HfZrIrPd (space group F-43m, No. 216) by r²SCAN (remark: metallic, and in good metals electrons carry most of the heat) → bulk over shear modulus 7.06, longitudinal sound speed 4.07 km/s, transverse sound speed 1.40 km/s, mean sound speed 1.60 km/s, Debye temperature 182 K, minimum lattice thermal conductivity 0.56 W/(m K)